crystal & symmetry & case & functional & remark & result & measured \\
\hline
Cs$_{2}$K$_{8}$U$_{5}$O$_{20}$ & Pmmn & - & hybrid DFT (HSE06) & - & calculated bandgap 3.8 eV & - \\
Ta2O3F4 & Cmcm & - & hybrid DFT (HSE06) & without LO-TO splitting & ω$_{max}$(Γ) 1020 1/cm & - \\
LiH$_{2}$AsO$_{4}$ & Fdd2 & - & r2SCAN+rVV10 & - & formation enthalpy -1.5 eV atom⁻¹ & - \\
Na3LuI6 & C2 & - & r2SCAN+rVV10 & - & theoretical density 4.53 g/cm³; energy above the convex hull of competing phases 12 meV atom⁻¹; E$_{coh}$ 3.16 eV atom⁻¹ & - \\
Ca$_{2}$Pd$_{2}$Ag & Immm & - & phonons alone in r2SCAN, at 300 K & - & electron mean free path λ at 300 K (r2SCAN) 25.2 nm & - \\
Rb$_{2}$UTiO$_{6}$ & P4mm & - & DFT (r2SCAN) & - & low-frequency dielectric constant 26 & - \\
ThBiPo & P4/nmm & - & PET-MAD, harmonic, on a structure that the potential relaxed and DFT didn't & - & lowest zone-center optical phonon frequency (MLIP, imaginary shown as negative) 50 1/cm; ω$_{max}$(Γ) (MLIP, no LO-TO splitting) 122 1/cm; lowest vibrational wavenumber among modes that double the unit cell (machine-learned force field, negative when imaginary) 26 1/cm; imaginary soft-mode frequency from an ML potential (most negative value, 0 if none) 0 1/cm; maximum phonon frequency (machine-learning potential) 129 1/cm; average phonon frequency from a machine-learning interatomic potential 83 1/cm & - \\
Na$_{2}$AlBS$_{4}$ & I-4 & - & r2SCAN+rVV10 & without LO-TO splitting & ω$_{max}$(Γ) 622 1/cm & - \\
CaYAl$_{4}$ & F-43m & - & DFT (r2SCAN) & - & solar absorptance α$_{s}$ (flat surface) 39 %; plasmonic FOM (−Re ε/Im ε) at 633 nm 0.00; reflectivity at 633 nm 56 %; visible light transmission (VLT) at 10 nm film thickness 15 %; 633 nm reflectivity contrast between light polarizations 0 points; ratio of the two largest principal plasma energies (smaller/larger) 1 & - \\
Tl$_{2}$Ba$_{3}$I$_{8}$ & Pnma & - & r2SCAN+rVV10 & - & theoretical density 5.49 g/cm³; energy above the convex hull of competing phases 21 meV atom⁻¹; E$_{coh}$ 3.42 eV atom⁻¹ & - \\
V2O5 & Pnma & - & derived from perturbation theory for the dielectric response (r2SCAN) & - & highest principal index of refraction 2.34; max. principal BEC of V 6.29 e & - \\
RbHTe & P4mm & - & DFT (r2SCAN) & - & calculated lowest direct bandgap 2.22 eV & - \\
BaZrO$_{3}$ & Imma & - & DFT (r2SCAN) & - & net magnetization 0.0 μ_B/atom & - \\
Na$_{2}$Mo$_{2}$O$_{7}$ & Cmce & - & r2SCAN+rVV10 & - & net magnetization 0.0 μ_B/atom & - \\
TaPt$_{3}$ & Pmma & - & DFT (r2SCAN) & - & theoretical density 20.39 g/cm³; energy above the convex hull of competing phases 9 meV atom⁻¹; E$_{coh}$ 7.01 eV atom⁻¹; density of states at the Fermi level 0.42 per eV per atom & - \\
Cs2TeSeS & Cc & - & r2SCAN+rVV10 & - & pressure coefficient of the mean refractive index 130.03 10⁻³ per GPa; maximum stress-optic coefficient 164.77 per TPa; maximum acousto-optic figure of merit M$_{2}$ for longitudinal waves 1464 10⁻¹⁵ s³/kg; maximum Brillouin figure of merit n⁷p²/(ρv) 9610 10⁻⁹ m² s/kg & - \\
CsPt$_{3}$TlPb$_{3}$ & R-3m & - & DFT (r2SCAN) & - & theoretical density 9.85 g/cm³; energy above the convex hull of competing phases 85 meV atom⁻¹; E$_{coh}$ 3.76 eV atom⁻¹; density of states at the Fermi level 0.62 per eV per atom & - \\
PbO & Ibam & - & r2SCAN+rVV10 & - & theoretical density 9.58 g/cm³; E$_{coh}$ 4.24 eV atom⁻¹ & PbO (litharge (tetragonal), P4/nmm): density 9.35 g/cm³; PbO (phase not stated): cohesive energy 3.428 eV per atom (298 K) \\
(HF)$_{2}$(NOF$_{3}$) & Pm & - & optB86b-vdW & - & theoretical density 1.97 g/cm³; energy above the convex hull of competing phases -53 meV atom⁻¹ & - \\
Y$_{4}$ScSi$_{3}$ & P-31m & wavelength: 633, thickness: 10 & DFT (r2SCAN) & - & minimum principal-axis plasma energy ħω_p,min 1.76 eV; reflectivity at 633 nm 49 %; plasmonic FOM (−Re ε/Im ε) at 633 nm 0.00; lightness index L* 74; a* (redness/greenness) 1; CIE b* 0.00 & - \\
Ti2WAl & Fm-3m & - & DFT (r2SCAN) & - & volume 16 Å³ per atom & - \\
LaPt & Cmcm & - & anisotropic Eliashberg theory in PBEsol & - & critical temperature within the anisotropic Migdal–Eliashberg formalism 0.2 K & - \\
PbGeBrF$_{3}$ & P3m1 & - & r2SCAN with spin-orbit coupling & - & VBM spin splitting (r2SCAN) 53 meV; r²SCAN spin-splitting energy ΔE at the CBM 49 meV; r2SCAN Rashba coefficient α$_{R}$ at the CBM 0.78 eV Å; valence-band-edge valley splitting calculated with r²SCAN 53 meV & - \\
CaCu$_{4}$Zn$_{2}$ & I4/mmm & - & DFT (r2SCAN) & - & volume 15 Å³ per atom & - \\